DFT results

Within PBEsol, ordered In0.5Ga0.5N in R-3m (ε_biax = -0.8% in the (10-10) plane) (remark: doubtful) is found to have an average high-frequency dielectric constant of 9.429 and an orientationally averaged refractive index in the long-wavelength limit of 3.071. beta-AlAgO2 (ε_biax = -1.2% in the (001) plane) was studied in PBEsol (remark: doubtful), where its average high-frequency dielectric constant equals 4.539 and its orientationally averaged refractive index in the long-wavelength limit equals 2.131. Within PBEsol, In2GaB2N5 in Cm (remark: doubtful) is found to have an average high-frequency dielectric constant of 7.142 and an orientationally averaged refractive index in the long-wavelength limit of 2.672. YCd2SbO6 in R3 was studied in SG4, where its average high-frequency dielectric constant equals 4.587, its orientationally averaged refractive index in the long-wavelength limit equals 2.142 and its signed birefringence (nε − nω) equals -0.057.